DFT results

Compound & Symmetry & Theory & Inverse screening length [Å⁻¹] \\
\hline
Na5PS4Br2 & Amm2, no. 38 & a fit to the RPA's screening (on r²SCAN's bands) & 1.17 \\
kesterite CZTS & - & a fit to the RPA's screening (on r²SCAN's bands) & 1.26 \\
ZnZrNI3 & Pmmn, no. 59 & a fit to the RPA's screening (on r²SCAN's bands) & 1.20 \\
BaAg2S2 & R-3m, no. 166 & a fit to the RPA's screening (on r²SCAN's bands) & 1.27 \\